Calculated properties

At the scalar-relativistic Hartree-Fock level, a pair of neutral P and Sb atoms in vacuum (lowest electronic state found, head-on collision, vs. center-of-mass energy) (remark: not checked against measurements; the basis may hold a barely bound electron too tightly) shows an internuclear separation at closest approach for E = 3000 eV of 0.3817 Å.

According to r²SCAN on r²SCAN+rVV10 geometries, an N atom (bonded to 2 Si and Ge; one of 2 alike) of gaseous bis(bis(trimethylsilyl)amido)germanium (Ge(hmds)2) (in the isolated-molecule limit) has a ground-state Bader charge of N of -2.07 e and a final-state Bader charge of N, including the core-hole charge of -1.61 e.

According to r²SCAN+rVV10, HBr adsorbed on hydroxylated monoclinic HfO2(-111), with 2.3 terminal OH and 2.3 bridging OH per nm² (coverage 0.76 per nm², intact) (remark: at best metastable, as a reacted form is lower in r2SCAN+rVV10) has a substrate deformation energy E_def,sub of 0.18 eV, an adsorbate deformation energy of 0.08 eV, an adsorbate-slab interaction energy, excluding deformation energies of -0.88 eV, a dispersion component of the adsorption energy from the nonlocal correlation functional of -0.20 eV, a zero-point energy change upon adsorption (ΔZPE) of 0.05 eV and a highest harmonic wavenumber of the adsorbate of 1710 cm⁻¹.

At the PBE0-D3(BJ)//ωB97X-D3(BJ) level, the gas-phase ion-pair dissociation e⁻ + MnBr(CO)5 → Mn(CO)5⁺ + Br⁻ + e⁻ (remark: not checked against measurements) shows a thermochemical threshold at 0 K of 6.98 eV.

According to HSE06 on r²SCAN geometries, rhombohedral InGaZnO4 (R3m) with Ta substituting for 25% of the Ga (3.1×10²¹ dopants per cm³) (Ga and Zn on separate crystal planes, periodically arranged neutral dopants, cell fixed to the undoped r2SCAN one, spin-orbit interaction omitted) (remark: not checked against measurements) has a calculated host Eg without dopants of 2.996 eV.

At the r2SCAN level, interstitial H in amorphous In-Ga-Zn oxide (In:Ga:Zn = 2:3:1) (charge +1, as a hydroxyl whose O is bonded to Ga at 2.10 Å, In at 2.29 Å, Zn at 2.32 Å, with the next O 1.82 Å from H) (remark: a learned potential made the glass; this method's wavenumbers just missed their lab check) shows a harmonic O–H stretch wavenumber of 3275 cm⁻¹, an O–H bond distance of 0.989 Å and a net charge on H by Bader partitioning of 0.62 e.

At the rev-vdW-DF2 level, N on Se's site in free-standing monolayer WSe2 (2H) under 2% biaxial tension (remark: not checked against measurements) shows an uncharged-defect formation energy (μ from N2 gas and solid Se) of 1.21 eV.

According to r²SCAN+rVV10, the etch step (*N)3Si(NH2) + HF(g) + HF(g) → (*N)3SiF + HF(g) + NH3(g) (HF replacing NH2, with a second HF as the proton's relay) on a-Si3N4 surface model with 4.3 NH2 sites and 4.3 NH sites per nm² (Si site with initial Si-N bond lengths of 1.72, 1.75, 1.77 and 1.77 Å, cleavage of the 1.72 Å bond, 1.16 nm² surface cell) (remark: one patch of a glass that a learned potential made; one site of one small amorphous model; the saddle covers only a later part of the step; the surface is metastable, as it has a lower form) has a Δμz per cell (TS − initial surface, z pointing out of the surface) of -0.08 e Å, a Hirshfeld charge of the reacting Si in the TS of 0.52 e and a Hirshfeld charge of the reacting N in the TS of -0.21 e.

According to B3LYP-D4/C-PCM with no outer waters, [Ce(HSO4)(H2O)7]²⁺ dissolved in water (square antiprismatic, doublet, ligand bound by 1 sulfuryl O, protonated at sulfuryl O; ligand, in any protonation state: sulfate) has a bond length from Ce to the ligand's sulfuryl O of 2.530 Å, a shortest Ce–OH2 bond length of 2.533 Å and a max. cerium–water bond length r(Ce–Ow) of 2.658 Å.

According to r²SCAN+rVV10, a copper adatom on palladium (110) (remark: this method missed its lab check on metal adatoms; the slab's magnetism may be an artefact) has an E_ads (vs. isolated atom, negative = bound) of -4.012 eV.

At the RPBE//r²SCAN+rVV10 level, the etch step *Ti + *NH2 + HF(g) → *Ti-F + NH3(g) (HF turning NH2 into NH3; once the site has reacted with 2 HF) on clean TiN(100) slab (simulation cell with a 1.16 nm² cross-section parallel to the surface) (remark: not checked against measurements; a barrierless path may exist; a higher saddle may lie on the way; its electronic state is in doubt; the saddle covers only a later part of the step) shows an activation barrier relative to the initial state of 0.46 eV, a transition-state energy relative to the separated reactants of -1.21 eV and an overall activation energy with desorption included, taken as the largest climb from any state to a later one of 1.04 eV.

At the ωB97M-V//ωB97X-D3(BJ) level, the gas-phase dissociative ionization e⁻ + In(tBu)3 → In(tBu)2⁺ + tBu + 2 e⁻ (remark: not checked against measurements) shows a thermochemical threshold at 0 K of 7.64 eV.